{"formula": "CsKMgSe2", "sg": "I-4m2", "xc": "PBEsol", "average volume per atom [Å³ per atom]": 33.9}
{"formula": "GaPO2Se2", "sg": "P1", "xc": "PBEsol", "remark": "without LO-TO splitting", "highest Γ-point phonon frequency [1/cm]": 985}